crystal  space group  system  functional  remark  result  measured
beta-Sr2SiO4  -  -  r2SCAN0  -  calculated E_g^dir 7.66 eV; mass density 4.60 g/cm³; energy above the convex hull of competing phases -60 meV atom⁻¹  Sr2SiO4 (phase not stated): density = 4.5 g/cm³
(110)-oriented Mo5W4 surface  I4/mmm  sites: 1  RPA, on RPBE's structures  -  H adsorption energy (RPA) -0.75 eV; ΔE_ads of OH at the RPA level -1.30 eV; E_ads(H) − E_ads(OH) (RPA) 0.55 eV  -
Rh2EuB2N  I4/mmm  -  r2SCAN  -  formation enthalpy -0.94 eV per atom  -
TiV2C3  C2/m  neutral C vacancy, C-rich  r2SCAN  -  defect formation enthalpy ΔH_f -0.31 eV  -
(012)-oriented BeZr2Si surface  P2_1/m  -  r2SCAN  -  work function Φ 4.11 eV  -
(001)-oriented Al3ZrSc12 surface  P4/mmm  -  RPBE  on the Sc side of (001), with the saddle 2.72 eV below the gas  DFT-RPBE N2 dissociation barrier starting from the gas-phase molecule 0.00 eV  -
(100)-oriented orthorhombic VCaO3 surface  Pnma  on: cation  r2SCAN+U  -  energy change upon NH3 adsorption on a metal or metalloid ion -0.95 eV  -
CuC3N3H4Cl  P-1  -  derived from HSE06, and from the study of self-trapping (r2SCAN+rVV10, with the carrier's self-interaction removed), with any spin-orbit correction  -  calculated separation of the self-trapped hole level from the CBM (any SOC correction included in the gap) 3.08 eV  -
La3Si2O  P-1  -  r2SCAN+rVV10  -  average volume per atom 25.2 Å³ per atom  -
Ga2InN3  Cmc2_1  -  HSE06  -  average volume per atom 12.6 Å³ per atom  -
Cu3Au4In  I4/mmm  -  r2SCAN  -  formation enthalpy -0.08 eV per atom  -
Rb2HgSe2  Pbam  (021) surface  band alignment in G0W0 (on r2SCAN's bands)  about 0.8 eV less on a face of like energy  G0W0 ionization potential of the most stable surface 5.79 eV; electron affinity from one-shot GW 2.18 eV  -
CuIn2PSe2  I-4m2  -  r2SCAN+rVV10  -  average volume per atom 24.6 Å³ per atom  -
(001)-oriented InScS3 surface  P2_1/m  -  r2SCAN+rVV10  -  E_surf 0.14 J/m2  -
Zn5Ni6Y3  Immm  -  r2SCAN  -  formation enthalpy -0.38 eV per atom  -
HgGa4P4Se  R3m  Mn on Ga's site  r2SCAN, against HSE06's band edges  -  acceptor level above the VBM 0.12 eV; deepest defect transition level, from the nearer of the VBM and CBM 0.12 eV  -
In3Sr7O2  Cmmm  -  r2SCAN, harmonic  -  lowest Γ-point optical phonon frequency (r2SCAN, negative if imaginary) 54 1/cm; highest optical phonon frequency at the Gamma point calculated with r2SCAN without LO/TO splitting 305 1/cm; minimum r2SCAN phonon frequency at cell-doubling zone-boundary points (negative if imaginary) 19 1/cm; r²SCAN minimum phonon frequency (negative if imaginary, otherwise set to 0) 0 1/cm; maximum phonon wavenumber at the r2SCAN level 336 1/cm; mode-averaged phonon frequency ω_avg from the r2SCAN meta-GGA 125 1/cm  -
ZnAg2SiTe3S  Cm  -  r2SCAN  -  magnetic moment per atom 0.00 μB/atom  -
CuGeAs2  I-42d  -  r2SCAN  -  formation enthalpy -0.02 eV per atom  -
(101)-oriented Tb3Si2S8I surface  C2/c  -  r2SCAN  -  E_surf 0.37 J/m2  -
(102)-oriented CuSmS2 surface  P2_1/c  -  r2SCAN  -  E_surf 0.52 J/m2  -
NaGaP  C2/m  -  r2SCAN  -  bulk modulus B 43 GPa  -
In32OsAs7P24  P2  -  r2SCAN+rVV10  -  formation enthalpy -0.26 eV per atom  -
Ho2CaO4  Fd-3m  -  HSE06  -  ion-clamped dielectric constant 3.30; lowest optical phonon frequency ω_opt(Γ) 73 1/cm; top of the phonon spectrum at Γ with the LO–TO correction applied 580 1/cm  -
tetragonal zircon BiVO4  I41/amd  (310) surface  r2SCAN  -  E_surf 0.46 J/m2  -
TbMn6Ge6  P6/mmm  -  r2SCAN  4f moments left out  magnetic moment per atom 0.00 μB/atom  -
La7Ge3  P6_3mc  -  r2SCAN  -  average energy of a set of vacancies 1.57 eV  -
TiGeSe  P4/nmm  -  r2SCAN  -  rigidity modulus 76 GPa; Young's modulus of elasticity 186 GPa  -
Ga3IrHo2  Cm  -  r2SCAN  -  average volume per atom 19.3 Å³ per atom  -
(001)-oriented Mo7Nb3 surface  C2/m  -  r2SCAN+rVV10  -  work function Φ 3.98 eV  -
La2RhZn  P21/m  -  r2SCAN  -  average volume per atom 25.9 Å³ per atom  -
(101)-oriented Mo7WZr4O32 surface  P1  -  r2SCAN  -  E_surf 0.65 J/m2  -